First-principles data

a-Si:H with C_H = 10 at.% (simulation cell: H$_{12}$Si$_{108}$), reaction Si-H + NH3 → Si-NH2 + H2 of one molecule with one Si-H bond, at one 1.5 Å bond picked for a low transition state, with the attacked Si bonded to H at 1.50, Si at 2.35, Si at 2.36 and Si at 2.38 Å, and the leaving H to 1 Si, at the transition state
functional: r²SCAN+rVV10
remark: a learned potential made the glass; other bonds change too; the highest of 2 saddles
q$_{Bader}$(attacked Si): 0.42 e
atoms-in-molecules (AIM) net charge of the leaving hydrogen: -0.67 e
atoms-in-molecules (AIM) net charge of the molecule's nitrogen: -1.46 e
net Bader charge on the transferring H: 0.49 e